amorphous As44Ge15Te41 by r2SCAN+D3 (remark: a learned potential made the glass) => formation energy 0.0898 eV/atom
La0.6Hf0.4O1.035N0.443 glass by DFT-r2SCAN (remark: a learned potential made the glass) => static dielectric constant 24.9
Al0.55B0.26Si0.19O1.478N0.078 glass by r2SCAN+rVV10 (remark: a learned potential made the glass) => density 2.687 g/cm³, Young's modulus 97.4 GPa, mean coordination of the cations 4.03, mean bond length 1.692 Å, formation energy -2.85 eV/atom
(SiO2)0.667(B2O3)0.3(Al2O3)0.033 glass by r2SCAN+rVV10 (remark: a learned potential made the glass) => density 2.112 g/cm³, Young's modulus 49.1 GPa, mean coordination of the cations 3.56, mean bond length 1.530 Å, formation energy -2.79 eV/atom